HSE06 gives Co3PdNi(11-20) surface in R3m (slab thickness = 7.6 Å) (remark: doubtful: the run may have ended in a false, metastable or unconverged electronic or spin state) a WF of 4.3 eV.